Computed values

crystal; space group; case; theory; remark; result
(10-10) Ti3Co2Ga3 surface; P-62m, #189; 22.8 Å thick layer; vdW-DF3-opt2; -; average DOS within approximately ±0.2 eV of the Fermi level 0.667 states/eV per atom
(110) CrMn2C surface; Cmcm, #63; 10.1 Å thick layer; PBEsol; doubtful; "average DOS within approximately ±0.2 eV of the Fermi level 0.930 states/eV per atom; spin polarization near E_F 0.77 %; largest atomic spin magnetic moment 3.121 μ_B"
(101) BaRh2Ge2 surface; I4/mmm, #139; 11.8 Å thick layer; HISS; -; average DOS within approximately ±0.2 eV of the Fermi level 0.397 states/eV per atom
SrCaRhGa; R3m, #160; -; HSE06; -; average DOS within approximately ±0.2 eV of the Fermi level 0.583 states/eV per atom
Pd5Se4; P21/c; (010) surface, 4.6 Å film; HISS; -; average DOS within approximately ±0.2 eV of the Fermi level 0.525 states/eV per atom
(001) W4Mo3 surface; C2/m, #12; 15.6 Å thick layer; r²SCAN; -; average DOS within approximately ±0.2 eV of the Fermi level 0.663 states/eV per atom
ZrTi3Ge2; I4mm, #107; -; HSEsol; -; average DOS within approximately ±0.2 eV of the Fermi level 0.750 states/eV per atom
MgZrAl; -; (10-10) film, about 14 Å thick (on the ordered crystal's own axes), with In for the outermost Al; HISS; doubtful: the average over energy may be far from the value at the Fermi level itself, and can even change the other way; average DOS within approximately ±0.2 eV of the Fermi level 0.564 states/eV per atom
(11-20) Ti4BiN2S surface; P-6m2, #187; 6.4 Å thick layer; PBEsol; -; average DOS within approximately ±0.2 eV of the Fermi level 0.681 states/eV per atom
(11-20) BaAgBi surface; P-6m2, #187; 7.3 Å thick layer; vdW-DF2; -; average DOS within approximately ±0.2 eV of the Fermi level 0.265 states/eV per atom
(10-10) ScNi3Ga2 surface; P6_3/mmc, #194; 10.5 Å thick layer; r2SCAN+rVV10; -; average DOS within approximately ±0.2 eV of the Fermi level 0.591 states/eV per atom
Ni6SnSe2; I4mm, #107; -; SOGGA; -; average DOS within approximately ±0.2 eV of the Fermi level 0.645 states/eV per atom
(110) K2Pd2CoS4 surface; Fmmm, #69; 10.5 Å thick layer; PBEsol; -; "average DOS within approximately ±0.2 eV of the Fermi level 0.519 states/eV per atom; spin polarization near E_F -92.79 %; largest atomic spin magnetic moment 1.401 μ_B"
(001) BaIr2 surface; P4_332, #212; 5.0 Å thick layer; LDA; -; average DOS within approximately ±0.2 eV of the Fermi level 0.925 states/eV per atom
Si2C; I41/amd; (110) surface, 5.7 Å film; HSE03; -; average DOS within approximately ±0.2 eV of the Fermi level 0.307 states/eV per atom
Co2PtNi2; -; (10-11) thin film, film thickness ~9 Å, plane indexed on the ordered lattice, Pd replacing the outermost Co atoms; r²SCAN; -; "average DOS within approximately ±0.2 eV of the Fermi level 0.999 states/eV per atom; spin polarization near E_F -62.36 %; largest atomic spin magnetic moment 2.073 μ_B"
TaSnPtS6; Cm, #8; 2D sheet, layer count 1; r2SCAN+rVV10; -; average DOS within approximately ±0.2 eV of the Fermi level 0.390 states/eV per atom
Nb6Ru7; R-3m; (10-11) surface, 4.4 Å film; PBEsol; -; average DOS within approximately ±0.2 eV of the Fermi level 1.070 states/eV per atom
Sn3AsTe2; -; (110) thin film, around 12 Å in thickness, indices relative to the ordered structure's axes; r²SCAN; doubtful; average DOS within approximately ±0.2 eV of the Fermi level 0.407 states/eV per atom
(110) MgIn2Ga surface; I-4m2, #119; 6.6 Å thick layer; optB88-vdW; -; average DOS within approximately ±0.2 eV of the Fermi level 0.447 states/eV per atom
(110) Sc3Ni2Ga surface; P4/mmm, #123; 11.2 Å thick layer; r2SCAN+rVV10; -; average DOS within approximately ±0.2 eV of the Fermi level 0.713 states/eV per atom
Y6Ru5Ag; -; (001) thin film, ≈7-Å-thick layer, film plane {110} in the underlying cubic frame, outermost Ru exchanged for Fe; LDA; -; "average DOS within approximately ±0.2 eV of the Fermi level 1.769 states/eV per atom; spin polarization near E_F -62.57 %; largest atomic spin magnetic moment 2.245 μ_B"
HfCu2Al; P63/mmc; (10-10) surface, 7.2 Å film; rev-vdW-DF2; -; average DOS within approximately ±0.2 eV of the Fermi level 0.534 states/eV per atom
Fe7Ir; I4/mmm; (100) surface, 4.0 Å film; PBEsol+SOC; -; "average DOS within approximately ±0.2 eV of the Fermi level 1.301 states/eV per atom; largest atomic spin magnetic moment 2.815 μ_B; maximum absolute site-resolved orbital moment m_orb 0.075 μ_B"